{"compound": "BaSr2Ti3O9", "space_group": "P4/mmm", "method": "r2SCAN+rVV10", "electron effective mass [electron masses]": 0.60}
{"compound": "YInAlGaO₆", "space_group": "#146", "system": "(0001) in-plane biaxial strain of +1%", "method": "PBEsol", "electron effective mass [electron masses]": 0.32}
{"compound": "8H-SiC", "method": "LDA", "electron effective mass [electron masses]": 0.38, "experiment": "SiC (phase not stated): electron mass = 0.6 m_e (mean value)"}
{"compound": "In3GaS4", "system": "sheet", "method": "PBE", "electron effective mass [electron masses]": 0.25}
{"compound": "cesium rubidium fluoride (CsRbF₂)", "space_group": "#123", "method": "PBE", "electron effective mass [electron masses]": 0.46}
{"compound": "TiSi₂O₆", "space_group": "#5", "system": "under uniaxial strain of -1.2% in the [010] direction", "method": "PBE", "remark": "doubtful", "electron effective mass [electron masses]": 5.77}
{"compound": "GeSnO₂", "space_group": "#99", "method": "vdW-DF2", "remark": "doubtful", "electron effective mass [electron masses]": 0.61}
{"compound": "SnCdO2", "space_group": "P4mm", "system": "on the lattice of SnGeO2", "method": "r2SCAN+rVV10", "remark": "doubtful: the gap is so narrow that the bands may be inverted", "electron effective mass [electron masses]": 0.29}
{"compound": "lead tin hafnium oxide (Pb₂SnHfO₆)", "space_group": "#123", "system": "cell parameters taken from Pb₂SnTiO₆", "method": "PBE", "electron effective mass [electron masses]": 0.28}
{"compound": "In2AlAs3", "space_group": "Cc", "system": "+1% biaxial strain in the (010) plane", "method": "PBEsol", "remark": "doubtful: the gap is so narrow that the bands may be inverted", "electron effective mass [electron masses]": 0.02}
{"compound": "Mg₃Ga₂O₅Cl₂", "space_group": "#139", "method": "PBE+D3(BJ)", "electron effective mass [electron masses]": 0.42}
{"compound": "ScBN₂", "space_group": "#8", "method": "rev-vdW-DF2", "electron effective mass [electron masses]": 0.84}
{"compound": "monoclinic NaOH", "space_group": "P21/m", "system": "+1.5% biaxial strain in the (010) plane", "method": "PBEsol", "electron effective mass [electron masses]": 0.47}
{"compound": "indium aluminum nitride (In₂AlN₃)", "space_group": "#156", "system": "(0001) in-plane biaxial strain of -2%", "method": "PBE", "remark": "doubtful: the gap is so narrow that the bands may be inverted", "electron effective mass [electron masses]": 0.06}
{"compound": "BaGeO₃", "space_group": "#155", "method": "r2SCAN+rVV10", "electron effective mass [electron masses]": 0.39}
{"compound": "cadmium mercury zinc sulfide (CdHg₂Zn₂S₅)", "space_group": "#44", "system": "(010) in-plane biaxial strain of -0.75%", "method": "PBE", "electron effective mass [electron masses]": 0.08}
{"compound": "gallium aluminum oxide (GaAlO₃)", "space_group": "#146", "system": "(0001) in-plane biaxial strain of +1%", "method": "PBE+D3", "electron effective mass [electron masses]": 0.32}
{"compound": "In₂Ag₄Cl₅Br", "space_group": "#156", "method": "PBE", "electron effective mass [electron masses]": 0.40}
{"compound": "barium strontium titanium oxide (BaSrTi₂O₆)", "space_group": "#44", "method": "PBEsol", "electron effective mass [electron masses]": 0.62}
{"compound": "tin selenide (SnSe₂)", "system": "free-standing 2D crystal, biaxial strain ε_∥ = +1.5%", "method": "r2SCAN", "electron effective mass [electron masses]": 0.34}
{"compound": "magnesium lead oxide (MgPbO₂)", "space_group": "#38", "method": "SCAN", "electron effective mass [electron masses]": 0.42}
{"compound": "Sc2YAlO6", "space_group": "R3", "method": "PBEsol", "electron effective mass [electron masses]": 1.64}
{"compound": "magnesium cadmium oxide (Mg₂CdO₃)", "space_group": "#12", "system": "(100) in-plane biaxial strain of +1.5%", "method": "PBEsol", "electron effective mass [electron masses]": 0.25}
{"compound": "Cs2PbSnBr6", "space_group": "Fm-3m", "method": "r2SCAN", "electron effective mass [electron masses]": 0.19}
{"compound": "AgGaSeS", "space_group": "#24", "system": "(001) in-plane biaxial strain of -1%", "method": "PBEsol", "electron effective mass [electron masses]": 0.08}
{"compound": "RbKH4N2", "space_group": "Pm", "system": "+1.5% uniaxial strain along [100]", "method": "LDA", "electron effective mass [electron masses]": 0.39}
{"compound": "SnPSe₃", "space_group": "#14", "method": "PBE", "remark": "doubtful: the k-points may have missed a band edge, or a crossing of bands", "electron effective mass [electron masses]": 0.63}
{"compound": "Li₂ZrTeO₆", "space_group": "#146", "method": "PBE", "electron effective mass [electron masses]": 0.78}
{"compound": "yttrium gallium nitride (YGa₄N₅)", "space_group": "#166", "method": "r2SCAN", "electron effective mass [electron masses]": 0.28}
{"compound": "HfSnO4", "space_group": "Pmma", "system": "-3% biaxial strain in the (100) plane", "method": "r2SCAN", "electron effective mass [electron masses]": 0.75}
{"compound": "AuAsO₂", "space_group": "#166", "method": "PBEsol", "remark": "doubtful: the gap is so narrow that the bands may be inverted", "electron effective mass [electron masses]": 0.40}
{"compound": "rubidium lithium magnesium fluoride (RbLiMgF₄)", "space_group": "#123", "system": "pressure: 2 GPa", "method": "PBEsol", "electron effective mass [electron masses]": 0.56}